crystal & system & functional & remark & result \\
\hline
Ag at the Σ3 (111)[1-10] symmetric tilt grain boundary in fcc Rh & substituting for Rh on the boundary plane, one solute atom per 0.75 nm² & DFT (r2SCAN) & this method missed its lab check & ΔE$_{seg}$ (bulk Rh substitutional reference, negative = exothermic segregation) -0.09 eV \\
Re at the Rh(111)/TiN(111) coincidence interface with Ti-terminated TiN & substitution at the most open Rh site, coverage one solute per 1.00 nm², 16 and 13 surface cells matched, relative rotation 13.9°, TiN strained -0.4% and -0.4% & DFT (r2SCAN) & not checked against measurements; an idealized interface, with no sites tried inside the TiN & ΔE$_{seg}$ (bulk Rh substitutional reference, negative = exothermic segregation) 0.89 eV \\
Cu at the coincidence interface of Rh(111) with N-terminated WC-type TaN(0001) & one solute atom per 1.00 nm², matched at 16:13 surface cells, rotated by 13.9°, TaN strained by 1.5% and 1.5% & DFT (PBEsol) & not checked against measurements; an idealized interface, with no sites tried inside the TaN & solute segregation energy to the lowest-energy site from a substitutional site in bulk Rh (negative if bound) -0.56 eV \\
Ti dopant at the coincident-lattice interphase boundary between Rh(111) and body-centred cubic Ta(110) & most compressed Rh site substituted, 0.75 nm² of interface per solute atom, supercell of 6:5 surface unit cells, rotated 19.5°, strain on Ta -0.4% and -2.4% & DFT (r2SCAN) & not checked against measurements; an idealized interface, with no sites tried inside the Ta & ΔE$_{seg}$ (bulk Rh substitutional reference, negative = exothermic segregation) 0.14 eV \\
Cr at the Rh/α-Al$_2$O$_3$ coincidence phase boundary, (111) plane of Rh against the Al-terminated (0001) plane of α-Al$_2$O$_3$ & A = 0.75 nm² per solute, coincidence lattice of 3:1 surface meshes, azimuthal rotation 30°, Al$_2$O$_3$ strained by -2.2% and -2.2% & RPBE & not checked against measurements; an idealized interface, with no sites tried inside the Al2O3; the cell's two interfaces act on each other across the thin layer & solute segregation energy to the lowest-energy site from a substitutional site in bulk Rh (negative if bound) -0.28 eV \\